With DFT (r2SCAN), we obtain for K3LiZn2F9 in P-3m1 a total magnetic moment per atom of 0.07 μB/atom.
With DFT (r2SCAN), we obtain for Ti3Cu5 in Fmmm a total magnetic moment per atom of 0.27 μB/atom.